{"compound": "HfO2/SiO2 on Si0.75Ge0.25(001) pseudomorphically strained to Si", "system": "added N atom (bonded to 2 H at 1.00 to 1.01 Å and 1 Si at 1.70 Å; 0.3 Å into the amorphous SiO2 from the Si0.75Ge0.25/SiO2 interface at the channel's upper face) at a Si dangling bond (backed by one Ge, one O and one Si) with added NH2 (charge 0; 0.3 Å into the amorphous SiO2 from the Si0.75Ge0.25/SiO2 interface at the channel's upper face) in a stack", "method": "HSE06", "remark": "one small model of the interface; the alloy is an ordered stand-in", "ground-state intrinsic atomic orbital (IAO) charge on the nitrogen atom [e]": -0.91}